Calculated properties

r2SCAN predicts that D019 WIr₃ has an Ir-site Vzz of -4.76 ×10²¹ V/m², an EFG asymmetry parameter η at the Ir site of 0.28, a magnitude of CQ(Ir) of 93.9 MHz and an Ir NQR frequency ν_NQR (highest line) of 47.5 MHz.
r2SCAN predicts that CaTiTaIr₂ (I4̄m2, no. 119) has an Ir-site Vzz of -25.9 ×10²¹ V/m², an EFG asymmetry parameter η at the Ir site of 0.22, a magnitude of CQ(Ir) of 512 MHz and an Ir NQR frequency ν_NQR (highest line) of 258 MHz.
r2SCAN+rVV10 gives Sr₆IrCu (C2/m, no. 12) an Ir-site Vzz of 1.31 ×10²¹ V/m², an EFG asymmetry parameter η at the Ir site of 0.35, a magnitude of CQ(Ir) of 25.9 MHz and an Ir NQR frequency ν_NQR (highest line) of 13.2 MHz.
r2SCAN gives Pt₄Cu₇Au (P3̄m1, no. 164) an Au-site Vzz of 9.40 ×10²¹ V/m², an EFG asymmetry parameter η at the Au site of 0.00, a magnitude of CQ(Au) of 124 MHz and an Au NQR frequency ν_NQR (highest line) of 62.1 MHz.
r2SCAN predicts that Ba₂Pd₆PtSb (C2/m, no. 12) has a Pt-site Vzz of -25.9 ×10²¹ V/m² and an EFG asymmetry parameter η at the Pt site of 0.13.
r2SCAN gives TiPtAl (P6₃/mmc, no. 194) a Pt-site Vzz of 8.14 ×10²¹ V/m² and an EFG asymmetry parameter η at the Pt site of 0.02.
r2SCAN gives BaAuGa₂ (Cmcm, no. 63) an Au-site Vzz of 13.5 ×10²¹ V/m² and an EFG asymmetry parameter η at the Au site of 0.97.
r2SCAN+rVV10 gives AuIn5Se8 (P-42m) an Au-site Vzz of 0.55 ×10²¹ V/m², an EFG asymmetry parameter η at the Au site of 0.00, a magnitude of CQ(Au) of 7.29 MHz and an Au NQR frequency ν_NQR (highest line) of 3.65 MHz.
r2SCAN gives Sr₂MgIrGa₂ (Ibam, no. 72) an Ir-site Vzz of 3.34 ×10²¹ V/m², an EFG asymmetry parameter η at the Ir site of 0.49, a magnitude of CQ(Ir) of 66.0 MHz and an Ir NQR frequency ν_NQR (highest line) of 34.3 MHz.
r2SCAN gives PtZnSi (Pnma) a Pt-site Vzz of -18.9 ×10²¹ V/m² and an EFG asymmetry parameter η at the Pt site of 1.
r2SCAN gives YbAu₂ (I4/mmm, no. 139) an Au-site Vzz of -9.77 ×10²¹ V/m², an EFG asymmetry parameter η at the Au site of 0.01, a magnitude of CQ(Au) of 129 MHz and an Au NQR frequency ν_NQR (highest line) of 64.6 MHz.
r2SCAN predicts that VIr₂Pt (P4/mmm, no. 123) has an Ir-site Vzz of 5.11 ×10²¹ V/m² and an EFG asymmetry parameter η at the Ir site of 0.31.
r2SCAN+rVV10 gives AuSnTe (Pca2₁, no. 29) an Au-site Vzz of -3.46 ×10²¹ V/m², an EFG asymmetry parameter η at the Au site of 0.46, a magnitude of CQ(Au) of 45.8 MHz and an Au NQR frequency ν_NQR (highest line) of 23.7 MHz.
r2SCAN predicts that CaScPt (P4/nmm) has a Pt-site Vzz of -15.6 ×10²¹ V/m² and an EFG asymmetry parameter η at the Pt site of 0.00.
r2SCAN predicts that IrGa₃ (Imm2, no. 44) has an Ir-site Vzz of 17.5 ×10²¹ V/m², an EFG asymmetry parameter η at the Ir site of 0.51, a magnitude of CQ(Ir) of 345 MHz and an Ir NQR frequency ν_NQR (highest line) of 180 MHz.
r2SCAN gives FeRhIr (P3m1) an Ir-site Vzz of 3.02 ×10²¹ V/m² and an EFG asymmetry parameter η at the Ir site of 0.00.
r2SCAN gives TiPtZn (Cmcm, no. 63) a Pt-site Vzz of -13.2 ×10²¹ V/m² and an EFG asymmetry parameter η at the Pt site of 0.17.
r2SCAN predicts that BaPtSn2Si (I4mm) has a Pt-site Vzz of -11.4 ×10²¹ V/m² and an EFG asymmetry parameter η at the Pt site of 0.00.
r2SCAN gives Mg₃AgAu (Pm3̄m, no. 221) an Au-site Vzz of -7.33 ×10²¹ V/m², an EFG asymmetry parameter η at the Au site of 0.00, a magnitude of CQ(Au) of 97.0 MHz and an Au NQR frequency ν_NQR (highest line) of 48.5 MHz.
r2SCAN predicts that BaSr2In (P4mm) has a Ba-site Vzz of -4.34 ×10²¹ V/m², an EFG asymmetry parameter η at the Ba site of 0.00, a magnitude of CQ(Ba) of 24.7 MHz, a Ba NQR frequency ν_NQR (highest line) of 12.4 MHz, an In-site Vzz of -7.32 ×10²¹ V/m² and an EFG asymmetry parameter η at the In site of 0.00.
r2SCAN predicts that Rh₃Ir (Cmmm, no. 65) has an Ir-site Vzz of -2.21 ×10²¹ V/m², an EFG asymmetry parameter η at the Ir site of 0.40, a magnitude of CQ(Ir) of 43.6 MHz and an Ir NQR frequency ν_NQR (highest line) of 22.4 MHz.
r2SCAN predicts that Y2AuZn3Ga4 (P-4m2) has an Au-site Vzz of -10.2 ×10²¹ V/m², an EFG asymmetry parameter η at the Au site of 0.00, a magnitude of CQ(Au) of 135 MHz and an Au NQR frequency ν_NQR (highest line) of 67.4 MHz.
r2SCAN predicts that Pt₂ZrGa (Cmcm, no. 63) has a Pt-site Vzz of 18.7 ×10²¹ V/m² and an EFG asymmetry parameter η at the Pt site of 0.75.
r2SCAN predicts that Y₂HfIr₄Ge₃ (P4̄m2, no. 115) has a Hf-site Vzz of 3.46 ×10²¹ V/m², a magnitude of CQ(Hf) of 282 MHz and a Hf NQR frequency ν_NQR (highest line) of 60.3 MHz.
r2SCAN+rVV10 predicts that RbHgTe (Imm2) has a Hg-site Vzz of -9.30 ×10²¹ V/m², an EFG asymmetry parameter η at the Hg site of 0.10, a magnitude of CQ(Hg) of 87.0 MHz and a Hg NQR frequency ν_NQR (highest line) of 43.6 MHz.
r2SCAN predicts that HfNbIr2 (P4/mmm) has an Ir-site Vzz of 1.88 ×10²¹ V/m², an EFG asymmetry parameter η at the Ir site of 0.00, a magnitude of CQ(Ir) of 37.2 MHz and an Ir NQR frequency ν_NQR (highest line) of 18.6 MHz.
r2SCAN+rVV10 gives NaTl2HgCl5 (Cmc21) a Hg-site Vzz of -13.0 ×10²¹ V/m² and an EFG asymmetry parameter η at the Hg site of 0.73.
r2SCAN gives MgHgO2 (C2/c) a Hg-site Vzz of -68.7 ×10²¹ V/m² and an EFG asymmetry parameter η at the Hg site of 0.05.
r2SCAN+rVV10 predicts that Rb₃AuBrCl (P2₁/m, no. 11) has an Au-site Vzz of 2.69 ×10²¹ V/m², an EFG asymmetry parameter η at the Au site of 0.34, a magnitude of CQ(Au) of 35.6 MHz and an Au NQR frequency ν_NQR (highest line) of 18.1 MHz.
r2SCAN gives La₄RuSb (P2₁/m, no. 11) a Ru-site Vzz of 9.85 ×10²¹ V/m², an EFG asymmetry parameter η at the Ru site of 0.07, a magnitude of CQ(Ru) of 110 MHz, a Ru NQR frequency ν_NQR (highest line) of 32.8 MHz, a Sb-site Vzz of -4.97 ×10²¹ V/m² and an EFG asymmetry parameter η at the Sb site of 0.29.
r2SCAN predicts that Mg₅PdAu₂In₂ (P4/mbm, no. 127) has an Au-site Vzz of -7.11 ×10²¹ V/m² and an EFG asymmetry parameter η at the Au site of 0.99.
r2SCAN predicts that Ca2IrAuN (P4/mmm) has an Ir-site Vzz of -55.5 ×10²¹ V/m² and an EFG asymmetry parameter η at the Ir site of 0.00.